First-principles data

transition-state theory on optB88-vdW//r2SCAN+rVV10 gives the reaction Hf(NMe2)4 → Hf(NMe2)3* + NMe2* (Hf(NMe2)4 = tetrakis(dimethylamido)hafnium) at a full inhibitor layer of pinacolborane (bound by HBpin → BC6H12O2* + ½ H2; 2.7 per nm²) on bare W(110) (1.48 nm² cell, gas at 10 Pa) (remark: not checked against measurements; from a constrained structure, not a true saddle; the final products' energy is unknown; the inhibitors move aside, over an unknown barrier; with estimated vibrations) a log10 of net reaction events per site per second at 150 °C, disregarding competing reactions of -56.6, a log10 of net reaction events per site per second at 250 °C, disregarding competing reactions of -47.1 and a log10 of net reaction events per site per second at 350 °C, disregarding competing reactions of -40.7.
transition-state theory on r2SCAN+rVV10 predicts that the reaction O-H* + HfI4 → O-HfI3* + HI at a full inhibitor layer of (dimethylamino)trimethylsilane (bound by SiMe3(NMe2) + H* → SiC3H9* + C2H7N; 2.5 per nm²) on a-HfO<sub>2</sub> with a surface OH coverage of 6.7 per nm² (at a gas pressure of 10 Pa, in a 1.19 nm² simulation cell) (remark: not checked against measurements; one patch of a glass that a learned potential made; with estimated vibrations) has a log10 of net reaction events per site per second at 150 °C, disregarding competing reactions of -6.9, a log10 of net reaction events per site per second at 250 °C, disregarding competing reactions of -5.9 and a log10 of net reaction events per site per second at 350 °C, disregarding competing reactions of -5.2.
transition-state theory on optB88-vdW//r2SCAN+rVV10 predicts that the reaction [C4H9S]* + Ta(NtBu)(NMe2)3 → NMe2* + [C4H9S]Ta(NtBu)(NMe2)2 (Ta(NtBu)(NMe2)3 = (tert-butylimido)tris(dimethylamido)tantalum) at a full inhibitor layer of butanethiol (bound by BuSH → C4H9S* + ½ H2; 5.7 per nm²), less one molecule per cell, on bare Ru(0001) surface (at a gas pressure of 10 Pa, in a 1.57 nm² simulation cell) (remark: not checked against measurements; from a constrained structure, not a true saddle; the final products' energy is unknown; with estimated vibrations) has a log10 of net reaction events per site per second at 150 °C, disregarding competing reactions of -56.8, a log10 of net reaction events per site per second at 250 °C, disregarding competing reactions of -47.2 and a log10 of net reaction events per site per second at 350 °C, disregarding competing reactions of -40.7.
transition-state theory on r2SCAN+rVV10 gives the reaction O-H* + Ru(EtCp)2 → O-Ru(EtCp)* + EtCpH (Ru(EtCp)2 = bis(ethylcyclopentadienyl)ruthenium) at a full inhibitor layer of (dimethylamino)dimethyl(octyl)silane (bound by SiMe2(nOct)(NMe2) + H* → SiC10H23* + C2H7N; 2.8 per nm²) on amorphous SiO2 with 4.1 OH per nm² (1.45 nm² cell, gas at 10 Pa) (remark: not checked against measurements; from a constrained structure, not a true saddle; one patch of a glass that a learned potential made; the final products' energy is unknown; the slab has a lower form; with estimated vibrations) a log10 of net reaction events per site per second at 150 °C, disregarding competing reactions of -83.2, a log10 of net reaction events per site per second at 250 °C, disregarding competing reactions of -68.0 and a log10 of net reaction events per site per second at 350 °C, disregarding competing reactions of -57.6.